{"formula": "the gas-phase dissociative ionization e⁻ + GeMe2(NMe2) → GeMe2 + NMe2⁺ (rearranged) + 2 e⁻", "xc": "r2SCAN-D4//ωB97X-D3(BJ)", "remark": "not checked against measurements; a structure keeps a stray imaginary mode", "thermochemical threshold energy at 0 K [eV]": 8.03}
{"formula": "gas-phase dissociative ionization e⁻ + Mo(NMe2) → Mo + NMe2⁺ (rearranged) + 2 e⁻", "xc": "r2SCAN-D4//ωB97X-D3(BJ)", "remark": "not checked against measurements", "thermochemical threshold energy at 0 K [eV]": 8.06}
{"formula": "gas-phase dissociative ionization e⁻ + GeH(NMe2)2 → GeH(NMe2) + NMe2⁺ (rearranged) + 2 e⁻", "xc": "PBE0-D3(BJ)//ωB97X-D3(BJ)", "remark": "not checked against measurements", "thermochemical threshold energy at 0 K [eV]": 7.17}
{"formula": "gas-phase dissociative ionization e⁻ + CuCp(N2) → Cu(N2)⁺ + Cp + 2 e⁻", "xc": "CCSD(T)//ωB97X-D3(BJ)", "remark": "not checked against measurements; a large triples correction", "thermochemical threshold energy at 0 K [eV]": 10.49}
{"formula": "gas-phase dissociative electron attachment e⁻ + TePhCl → TeCl + Ph⁻", "xc": "CCSD(T)//ωB97X-D3(BJ)", "remark": "not checked against measurements", "thermochemical threshold energy at 0 K [eV]": 1.61}
{"formula": "gas-phase dissociative ionization e⁻ + SeCl(OtBu) → Se(OtBu)⁺ + Cl + 2 e⁻", "xc": "r2SCAN-D4//ωB97X-D3(BJ)", "remark": "not checked against measurements", "thermochemical threshold energy at 0 K [eV]": 10.74}
{"formula": "the gas-phase dissociative ionization e⁻ + WCl4(OiPr)2 → WCl3(OiPr)2 + Cl⁺ + 2 e⁻", "xc": "B2GP-PLYP-D3(BJ)//ωB97X-D3(BJ)", "remark": "not checked against measurements", "thermochemical threshold energy at 0 K [eV]": 15.71}
{"formula": "gas-phase dissociative electron attachment e⁻ + Te(NHMe)(NEtMe) → Te(NEtMe)⁻ + NHMe", "xc": "PBE0-D3(BJ)//ωB97X-D3(BJ)", "remark": "not checked against measurements", "thermochemical threshold energy at 0 K [eV]": 0.32}